DFT-r2SCAN predicts that CaOsCuH6 (R3m) has a maximum atomic magnetic moment μ_max of 0.32 Bohr magnetons, a net magnetization of 0.14 T, a modulus of the electron spin polarization P(EF) of 100 % and a FM stabilisation energy against the most favourable competing order of 16 meV per magnetic atom.
DFT-r2SCAN predicts that intermetallic TiWOs (P4mm, No. 99) has a computed energy band gap of 0.00 eV.
DFT-r2SCAN predicts that CaGaCH (P4/nmm) has an average volume per atom of 13.1 A^3/atom.
r2SCAN with spin-orbit coupling predicts that intermetallic Au3InBi2 (P3m1, No. 156) has a r2SCAN mean spin splitting at EF of 169 meV.
DFT-r2SCAN predicts that thallous thiocyanate (TlSCN) (Pbcm, No. 57) has a computed energy band gap of 2.29 eV.
r2SCAN+rVV10 gives SnNbSe2 (P-6m2) a ΔHf of -0.78 eV per atom.
r2SCAN+rVV10 gives the cesium palladium bismuth sulfide CsPd5BiS2 (P4/mmm, No. 123) a spin polarization P of the electric current (P < 0 for minority spin) of 0.0 %, an rms Fermi velocity of 5.45 10⁵ m/s, a smallest unscreened plasma frequency for any polarisation direction of 0.63 eV, a ρλ of 20.5 10⁻¹⁶ Ω m², a best-axis resistivity scaling figure of merit ρ0 × λ of 13.9 10⁻¹⁶ Ω m² and a resistivity scaling figure of merit ρ0 × λ (worst axis) of 443.4 10⁻¹⁶ Ω m².
BEEF-vdW predicts that CuAu-type LiBi (compare: mixture) has a BEEF-vdW formation energy of -0.335 eV per atom, a Bayesian error estimate for the energy of formation (BEEF-vdW) of 0.096 eV per atom, an uncertainty in the energy above the competing-phase mixture of 39 meV atom⁻¹ and an ensemble fraction with E < E(competing-phase mixture) of 44 %.
PBEsol, from the optical spectrum gives the barium magnesium tantalum oxide BaMgTa2O6 (R3, No. 146) (wavelength: 633, thickness: 200) an intraband plasma frequency of 3.26 eV.
r2SCAN, of the electrons alone, at long wavelengths predicts that ilmenite-type zinc metasilicate has a refractive index anisotropy (Δn) of 0.023 and a refractive index of 1.879. As measured, ZnSiO3 (amorphous) has a refractive index of 1.65 (at 589 nm).
DFT-HSE06 predicts that NaYHgS3 (P21/m) has a computed direct band gap of 3.56 eV.
r2SCAN with independent particles and HSE06's gap, at 589 nm predicts that Rb3BN2 (R-3c, No. 167) (gap: HSE06, wavelength: 589, thickness: 500) has a real part of the refractive index at 589 nm (provided the direct gap exceeds the photon energy) of 1.90 and a refractive-index anisotropy Δn at 589 nm (when below the direct energy gap) of 0.136.
an independent-particle absorption spectrum (r2SCAN+rVV10, shifted to HSE06's gap) gives the barium thorium nitride BaThN2 (P6_3/mmc, No. 194) an ion-clamped dielectric constant within the independent-particle approximation (IPA) of 7.29, a Δn(ω→0) in the IPA of 0.010, a n(0) (IPA) of 2.70, a difference in optical absorption threshold between polarizations of 0.15 eV and a computed optical absorption edge minus bandgap of 0.31 eV.
DFT-PBEsol predicts that SrAuSi (P-6m2) has an e-ph-limited resistivity at 300 K, minimised over current direction of 17.48 μΩ·cm, a maximum-to-minimum directional resistivity ratio of 5.13, a phonon contribution to the electrical resistivity at 77 K (Ziman formula) of 4.02 μΩ·cm, a relative temperature coefficient of the electron-phonon resistivity, d(ln ρ)/dT, at 300 K of 0.36 % per K, a Drude relaxation time at 300 K of 8.5 fs and a Drude plasma frequency ωp from PBEsol of 4.92 eV.
DFT-r2SCAN predicts that intermetallic NiPtAl2 (Fm-3m, No. 225) has a magnetic moment per atom of 0.00 μB/atom.
DFT-r2SCAN gives Sc2OSe2 (I4/mmm, No. 139) a ΔHf of -2.35 eV per atom.
HSE06 with spin-orbit coupling gives LiSbS2 (C2/c) a difference between the direct and fundamental band gaps (HSE06+SOC) of 0.07 eV and a spin–orbit lowering of the HSE06 gap Eg of -0.02 eV.
DFT-PBE predicts that the scandium beryllium boride ScBeB4 (Cmmm, No. 65) has a volumetric mass density of 3.17 g/cm3, a signed distance to the hull of all other phases (positive above) of -68 meV atom⁻¹, a cohesive energy per atom of 5.97 eV per atom and an electronic density of states at the Fermi level N(EF) of 0.13 per eV per atom.
DFT-PBEsol predicts that K2MoO4(CO2) (C2, No. 5) has a magnetic moment per atom of 0.00 μB/atom.
DFT-r2SCAN gives LaMoSbO6 (P-42_1m, No. 113) a frequency of the highest optical mode at q = 0 neglecting LO–TO splitting of 961 cm-1.
r2SCAN+rVV10 predicts that defect chalcopyrite CdGa2Se4 (I-4) has a volumetric mass density of 5.28 g/cm3, a signed distance to the hull of all other phases (positive above) of -18 meV atom⁻¹ and a cohesive energy per atom of 3.33 eV per atom. Experiment gives it a density of 5.32 g/cm³ (defect chalcopyrite).
r2SCAN+D4 predicts that the copper niobium chloride CuNbCl6 (P3, No. 143) has an average volume per atom of 24.6 A^3/atom.
r2SCAN+rVV10 gives AgSb2S3Br (P2_1/m, No. 11) a volumetric mass density of 5.09 g/cm3 and a cohesive energy per atom of 3.10 eV per atom.
DFT-r2SCAN predicts that NaHf2N3 (Cmcm) has an effective mass of electrons of 0.32 m₀.